compound & space group & case & functional & remark & result \\
\hline
ZrSnTe$_4$ & - & two-dimensional crystal & r²SCAN & - & D(E) averaged from about 0.2 eV below to about 0.2 eV above E$_F$ 0.261 states/eV per atom \\
Al₂BiLa₃O₉ & P4/mmm & - & PBEsol & doubtful: it includes the strain energy of another functional's geometry & formation enthalpy -2.73 eV atom⁻¹ \\
cubic CsRbGeI$_6$ & F-43m & - & MACE-MPA-0 (machine-learned potential) & - & formation enthalpy -0.94 eV atom⁻¹ \\
cubic NbNiSi & F-43m & - & LAK & - & mean atomic volume 15.4 Å³ per atom \\